Simulation summary

Ba2CeUS6 (space group P21/c) by hybrid DFT (HSE06) -> calculated minimum direct band gap 2.27 eV
calcite-type GaBO3 (space group R-3c) by hybrid DFT (HSE06) -> calculated minimum direct band gap 6.26 eV, calculated band gap including spin-orbit coupling 6.26 eV
K2Hf(OH)6 (space group R-3) by hybrid DFT (HSE06) -> calculated minimum direct band gap 7.06 eV, calculated band gap including spin-orbit coupling 6.92 eV, calculated lowest direct energy gap with spin–orbit effects 7.05 eV
C10H16N6O4S (space group P-1) by hybrid DFT (HSE06) -> calculated minimum direct band gap 4.98 eV, calculated band gap including spin-orbit coupling 4.97 eV
Ba3SbO6 (space group P21/c) by hybrid DFT (HSE06) -> calculated minimum direct band gap 0.32 eV
Tl2SrP2O6 (space group C2/m) by hybrid DFT (HSE06) -> calculated minimum direct band gap 4.75 eV, calculated band gap including spin-orbit coupling 4.30 eV, calculated lowest direct energy gap with spin–orbit effects 4.49 eV
barium iron indium oxide (BaFe4InO7) (space group P21) by hybrid DFT (HSE06) -> calculated minimum direct band gap 1.60 eV
Cs2AgBr3Cl (space group Amm2) by r2SCAN+rVV10 -> calculated minimum direct band gap 0.60 eV